At the r2SCAN+rVV10 level, a bilayer of α-In2Se3-type In2Te3 (fourfold side down) sliding from AbBcA BaAcB to AbBcA CbBaC stacking (sites lettered from the bottom, anions in capitals) (remark: not checked against measurements) shows an absolute vacuum-level offset across a lone α-In2Se3-type In2Te3 layer on this lattice of 1.005 V.